Calculated properties

r2SCAN meta-GGA predicts that tetragonal NiIrP in P4/nmm has a shear modulus of 96 GPa and a Young's modulus of 254 GPa.